| Compound | Symmetry | Case | Functional | Result | observed |
|---|---|---|---|---|---|
| Ga4Si3P3N13 | P-43n | - | HSE06 | theoretical direct band gap 4.33 eV | - |
| rhombohedral BiRbSe2 | R-3m | V_Se^×, Se-rich growth conditions | r²SCAN+rVV10 | ΔE_f 2.6 eV | - |
| wolframite-type nickel(II) molybdate | P2/c | - | r²SCAN+rVV10 | heat of formation -1.9 eV/atom | NiMoO4 (C2/m): formation enthalpy -251.3 kcal/mol (298 K) |
| orthorhombic Co11Fe7 | Cmmm | - | r²SCAN | heat of formation -0.2 eV/atom | - |